Calculated properties

monoclinic ScAl7N8 (No. 8), C atom occupying an Al lattice site, ordered alloy, 2a site coordinated by 4 N at an average distance of 1.91 Å, under the growth conditions most favorable for this defect, Δμ_C = 0 eV and Δμ_Al = -2.23 eV relative to the elemental phases by r2SCAN with HSE06 band edges (remark: the host itself is unstable; the chemical potentials are unsure; an unsure finite-size correction; not checked against measurements) => formation energy with Fermi level at valence band top (charge -3) 18.62 eV, formation energy with Fermi level at valence band top (charge -4) 24.13 eV
Si(110) with one H on every top Si atom after H→Cl exchange of 9.6 per nm², 1.25 nm² supercell by rev-vdW-DF2//r2SCAN+rVV10 (remark: r2SCAN+rVV10 missed its lab check on level shifts) => shift of the vacuum level from the unmodified surface (against the potential deep in the slab) 1.17 eV
gas-phase reaction PdCp(allyl) → Pd(allyl) + Cp by CCSD(T)//PBE0-D3(BJ) (remark: not checked against measurements) => bond dissociation enthalpy at 298 K 348.2 kJ/mol
α-cristobalite SiO2(101) with 4.9 single silanols per nm², Hf atom (in H3HfO3; bonded to 3 O, and to 2 O of the surface) of the adsorbed product of the step O-HfCl(OH)2* + H2O → O-Hf(OH)3* + HCl (earlier: HfCl4 binds at O-H and loses Cl as HCl, then H2O replaces the grafted group's Cl with OH, releasing HCl (twice)), coverage 0.61 per nm² by PBEsol ΔSCF on r2SCAN+rVV10 geometries (remark: not checked against measurements; the product may have lower forms; less sure for a transition metal in a compound) => core-level Hf 4f7/2 binding-energy shift (relative to Hf bonded to 4 Cl in gaseous HfCl4) -1.36 eV
In-substituted Al0.67Sc0.33N in the rocksalt structure (In cation-site fraction 2.08%), zero stress, one Al31Sc16InN48 special quasirandom structure (SQS) by r2SCAN+rVV10 => volume per cation site 18.89 Å³
(010)-oriented β-Ga2O3 with a hydroxylated surface, 5.8 terminal and 5.8 bridge-bonded OH per nm², reaction O-H* + HfCl4 → O-HfCl3* + HCl (first ligand exchange), 1.37 nm² supercell by transition-state theory on RPBE//r2SCAN+rVV10 (remark: r2SCAN+rVV10 missed its lab check on barriers; a higher saddle may lie on the way; the products lie above the transition state) => log10 of the rate constant of crossing the barrier in s⁻¹ (from the adsorbed state, 100 °C) -6.4, log10 of the rate constant of crossing the barrier in s⁻¹ (from the adsorbed state, 200 °C) -2.2, log10 of the rate constant of crossing the barrier in s⁻¹ (from the adsorbed state, 300 °C) 0.5, log10 of the rate constant of crossing the barrier in s⁻¹ (from the adsorbed state, 400 °C) 2.4
TaCl3(OH)⁻(g) → TaCl2(OH)(g) + Cl⁻(g) by ωB97M-V//ωB97X-D3(BJ) (remark: not checked against measurements; spin-contaminated; a ground state's spin is unsure) => dissociation energy at 0 K 2.28 eV
gaseous SnH2(iPr)⁻, singlet, anion of: dihydrido(isopropyl)tin by ωB97X-D3(BJ) => Sn-H distance (center to ligand) 1.798 Å, Sn-C distance (center to ligand) 2.238 Å, C-Sn-H angle 94 degrees, H-Sn-H angle 93 degrees
gas-phase DEA reaction SbFCl + e⁻ → SbCl + F⁻ by PBE0-D3(BJ)//ωB97X-D3(BJ) (remark: not checked against measurements) => thermochemical threshold energy at 0 K 1.03 eV
hexagonal YNi2Al3 (No. 191), r2SCAN-relaxed structure by HSE06 + Boltzmann transport with a constant mean free path (remark: the same calculation in r2SCAN missed its lab check; the mean Hall coefficient's sign depends on the scattering that is assumed) => ordinary weak-field Hall coefficient at 295 K (negative if electron-like) (field along a) 2.31 ×10⁻¹⁰ m³/C, ordinary weak-field Hall coefficient at 295 K (negative if electron-like) (field along c) -9.64 ×10⁻¹⁰ m³/C, ordinary weak-field Hall coefficient at 295 K (negative if electron-like) (averaged over directions) -1.67 ×10⁻¹⁰ m³/C
perovskite SrHfO3 with 1 La for Sr and 1 N for O in 8 formula units, lowest arrangement found, stress-free, space group Pm, pseudocubic axes a ≤ b ≤ c by PBEsol on r2SCAN+rVV10 geometries (remark: not checked against measurements) => mean Born effective charge of Hf along a 5.69 e, mean Born effective charge of Hf along b 5.59 e, mean Born effective charge of Hf along c 5.83 e, mean Born effective charge of O along a -2.83 e, mean Born effective charge of O along b -2.78 e, mean Born effective charge of O along c -2.72 e
amorphous Si3N4 with surface densities of 4.3 NH2 and 4.3 NH per nm², inhibitor layer of butanoic acid (bound by nPrCOOH + NH2* → C4H7O2* + NH3), surface cell area 1.16 nm² by rev-vdW-DF2//r2SCAN+rVV10 (remark: r2SCAN+rVV10 missed its lab check on layers' densities and losses; one patch of a glass that a learned potential made; the slab has a lower form) => reaction energy per added molecule (from 0 to 0.9 per nm²) -0.82 eV, reaction energy per added molecule (from 0.9 to 1.7 per nm²) -0.61 eV, reaction energy per added molecule (from 1.7 to 2.6 per nm²) -0.60 eV, reaction energy per added molecule (from 2.6 to 3.4 per nm²) -0.48 eV, reaction energy per added molecule (from 3.4 to 4.3 per nm²) -0.49 eV
ZB ZnO containing 25% lithium and 25% scandium (cation basis), zero stress, one Zn24Li12Sc12O48 special quasirandom structure (SQS) by LDA (remark: not checked against measurements) => energy relative to the wurtzite phase 62.3 meV per formula unit
TiO2 (anatase, 8 f.u. cell, 3 Si in place of Ti), one SQS supercell, lattice and ions fully relaxed by LDA (remark: the same calculation in r2SCAN+rVV10 missed its lab check; these methods wrongly put other TiO2 phases below rutile) => energy relative to the rutile phase 22.9 meV per formula unit
a-InZnO (In:Zn = 1:2), O atom (bonded to 2 In and 2 Zn; 2.71 Å from the defect) at an O vacancy holding two H (charge +2; as one H on metal and a hydroxyl; the missing O was bonded to 2 In and 2 Zn; nearest metals Zn at 2.0 Å, In at 2.1 Å, In at 2.6 Å, Zn at 3.0 Å and Zn at 3.0 Å) by HSE06 on r2SCAN geometries (remark: such values missed their lab check; a learned potential made the glass) => quadrupole coupling C_Q of ¹⁷O 2.15 MHz
amorphous InGaZnO_x (In/Ga/Zn molar ratio 2/1/2), O atom (bonded to 2 In and 2 Zn; to 2 In, 1 Ga and 1 Zn without the defect; 2.80 Å from the defect) at an O vacancy holding one H (charge -1; as H on metal; the missing O was bonded to 2 Ga and 1 Zn; nearest metals Zn at 1.7 Å, Ga at 1.8 Å, Ga at 2.6 Å, Zn at 2.9 Å and In at 3.2 Å) by r2SCAN (remark: not checked against measurements; a learned potential made the glass; it may ionize in a larger cell; metals trap two of the electrons, and in HSE06 such forms are almost never as stable as charge +1; includes a lasting rearrangement of the glass; without the cell's charged background, about 0.2 eV higher per unit of positive charge; with the core hole its sign may differ) => initial-state O 1s binding-energy shift (relative to its element's mean in the defect-free film) -0.38 eV, initial-state O 1s binding-energy shift (relative to the same atom without the defect) -0.39 eV